We ran rev-vdW-DF2 on AlCl2F* → AlClF* + Cl* on the Al-terminated Ni2Al3(10-11) surface and found that its Al-Cl distance in the transition state (breaking bond) is 3.27 Å, its magnitude of the transition state's imaginary frequency (rigid slab) is 73 cm-1, its net Bader charge on the adsorbate in the transition state is -1.60 e and its zero-point correction to the forward barrier is -0.02 eV.